optB88-vdW//r²SCAN+rVV10 gives the reaction [C2H3O2]* + Mo(cht)(CO)3 → [C2H3O2]Mo(cht)(CO)2* + CO (Mo(cht)(CO)3 = tricarbonyl(cycloheptatriene)molybdenum) at a full inhibitor layer of acetic acid (bound by AcOH + OH* → C2H3O2* + H2O; 3.4 per nm²), less one molecule per cell, on non-crystalline SiO<sub>2</sub> with 4.1 surface OH groups per square nanometer (in-plane cell area 1.45 nm²) (remark: not checked against measurements; an unconfirmed saddle; one patch of a glass that a learned potential made; the slab has a lower form) a transition-state energy relative to the separated reactants of 0.68 eV and an E<sub>a</sub> from the adsorbed state of 1.68 eV.
transition-state theory on HSE06-D3(BJ)//r²SCAN+rVV10 predicts that the reaction [C2H5O]* + MoCl5 → Cl* + [C2H5O]MoCl4 at a full inhibitor layer of ethanol (bound by EtOH + OH* → C2H5O* + H2O; 3.4 per nm²), less one molecule per cell, on native oxide of molybdenum, modeled as amorphous MoO<sub>3</sub> with 4.1 OH per nm² (surface cell area 1.46 nm², p = 10 Pa) (remark: not checked against measurements; in the adsorbed product the ligand only bridges to the surface; one patch of a glass that a learned potential made; with estimated vibrations) has a common logarithm of the net per-site reaction rate in s⁻¹ at 250 °C, competition from other reactions ignored of 4.1, a common logarithm of the net per-site reaction rate in s⁻¹ at 400 °C, competition from other reactions ignored of 3.5 and a common logarithm of the net per-site reaction rate in s⁻¹ at 550 °C, competition from other reactions ignored of 2.8.
r²SCAN+rVV10 gives a full inhibitor layer of butanethiol (bound by BuSH + OH* → C4H9S* + H2O) on amorphous TiO2 with 4.1 OH per nm² (1.46 nm² cell, 2.7 molecules per nm²) (remark: one patch of a glass that a learned potential made; the full layer is unfavourable at 200 °C and 100 Pa) a maximum gap diameter in the layer after loss of its most weakly bound molecule of 4.2 Å, a covered area fraction (van der Waals spheres) of 0.84, a diameter of the largest pinhole in the layer of 2.0 Å and a mean height of the topmost atoms of the molecules above the surface of 3.1 Å.
HSE06 on r²SCAN geometries predicts that a Zn atom (bonded to 4 O; 3.08 Å from the defect) at an O vacancy holding one H (charge -1; as H on metal; the missing O was bonded to 1 In, 1 Ga and 2 Zn; nearest metals Zn at 1.7 Å, Ga at 2.0 Å, Zn at 2.3 Å, In at 2.5 Å and Zn at 3.2 Å) in low-density amorphous structure of InGaZnO<sub>4</sub> at 4.75 grams per cubic centimetre (remark: such values missed their lab check; a learned potential made the glass; it may ionize in a larger cell; metals trap two of the electrons, and in HSE06 such forms are almost never as stable as charge +1; the sign means little, as η is near 1) has a ⁶⁷Zn quadrupole coupling constant (C_Q) of 25.0 MHz.